DFT results

Within RPBE, S substituting for Ru at the coincidence interface of RuAl(110) with Ti-terminated TiN(111) (one solute atom per 1.64 nm², matched at 13:21 surface cells, rotated by 11.3°, TiN strained by 1.7% and -1.2%) (remark: not checked against measurements; an idealized interface, with no sites tried inside the TiN) is found to have an E_seg,min (from a substitutional site in bulk RuAl, negative if bound) of -1.36 eV. Within DFT-r2SCAN, substitutional Co on the Ru site at the Σ3 (111)[1-10] symmetric tilt grain boundary of CsCl-type RuAl (Ru-site substitution, d = 2.6 Å from the GB plane, GB area per solute 0.62 nm²) (remark: not checked against measurements) is found to have an energy of the segregated solute minus that of the solute on a substitutional site in bulk RuAl of 0.11 eV. Within DFT-r2SCAN, Ti substituting for Al at the metastable form of the coincidence interface of RuAl(110) with O-terminated α-quartz SiO2(0001) (substitutional solute on the Al sublattice at 0.5 Å from the interfacial plane, 1.26 nm² per solute, 10:6 supercell matching, rotation 0°, in-plane strain in SiO2 of 1.1% and -1%) (remark: not checked against measurements; an idealized interface, with no sites tried inside the SiO2; the partner has distorted; the clean interface may be only metastable; may not be fully relaxed; the host has moments that may be an artifact; the interface was relaxed in a higher electronic state) is found to have an energy of the segregated solute minus that of the solute on a substitutional site in bulk RuAl of 0.04 eV. Within DFT-r2SCAN, Cu substituting for Ru at the coincidence interface of RuAl(110) with Si-terminated 3C-SiC(111) (solute replacing the most compressed Ru atom, one per 1.64 nm², 13:20 surface-cell coincidence, 16.1° rotation, strain on SiC 0.8% and -1.3%) (remark: not checked against measurements; an idealized interface, with no sites tried inside the SiC; the host has moments that may be an artifact) is found to have an energy of the segregated solute minus that of the solute on a substitutional site in bulk RuAl of 0.12 eV. Within DFT-r2SCAN, Ru substituting for Al at the coincidence interface of RuAl(110) with Ta-terminated WC-type TaN(0001) (substituting on the most open Al site, one antisite atom per 1.51 nm², matched at 6:10 surface cells, rotated by 24.7°, TaN strained by 1.6% and -0.5%) (remark: not checked against measurements; an idealized interface, with no sites tried inside the TaN) is found to have an energy of the segregated solute minus that of the solute on a substitutional site in bulk RuAl of 0.00 eV.